Computed values

* Sb4AsTe7 (P-3m1): r2SCAN+rVV10 real part ε$_1$ of the complex permittivity for 633 nm light -19, imaginary permittivity ε″ at 633 nm 49
* Au$_6$In (P4/mmm): DFT (r2SCAN) real part ε$_1$ of the complex permittivity for 633 nm light -17, imaginary permittivity ε″ at 633 nm 6.8
* SrAgAs (P$\bar{6}$2m): DFT (r2SCAN) real part ε$_1$ of the complex permittivity for 633 nm light 13, imaginary permittivity ε″ at 633 nm 6.0
* Zr$_3$Cu$_2$Si$_4$ (C2/m): DFT (r2SCAN) real part ε$_1$ of the complex permittivity for 633 nm light 4.7, imaginary permittivity ε″ at 633 nm 22
* ZrCuAl (Imm2): DFT (r2SCAN) real part ε$_1$ of the complex permittivity for 633 nm light 1.1, imaginary permittivity ε″ at 633 nm 15
* ScZr$_2$Au$_6$ (C2/m): DFT (r2SCAN) real part ε$_1$ of the complex permittivity for 633 nm light 5.9, imaginary permittivity ε″ at 633 nm 21
* TaRh$_2$Pt$_6$ (P4$_2$/mnm): DFT (r2SCAN) real part ε$_1$ of the complex permittivity for 633 nm light -8.8, imaginary permittivity ε″ at 633 nm 28
* CoIrGaAl (F$\bar{4}$3m): DFT (r2SCAN) real part ε$_1$ of the complex permittivity for 633 nm light -3.6, imaginary permittivity ε″ at 633 nm 21
* Ta$_2$VB$_6$ (P6/mmm): DFT (r2SCAN) real part ε$_1$ of the complex permittivity for 633 nm light -16, imaginary permittivity ε″ at 633 nm 17
* La2FeAgN (P4/mmm, No. 123): DFT (r2SCAN) real part ε$_1$ of the complex permittivity for 633 nm light 1.8, imaginary permittivity ε″ at 633 nm 15
* BaPdBi$_2$ (Cmcm): r2SCAN+rVV10 real part ε$_1$ of the complex permittivity for 633 nm light -1.1, imaginary permittivity ε″ at 633 nm 13
* Ca$_2$Pt$_3$InGe$_4$ (P$\bar{4}$m2): DFT (r2SCAN) real part ε$_1$ of the complex permittivity for 633 nm light -3.0, imaginary permittivity ε″ at 633 nm 11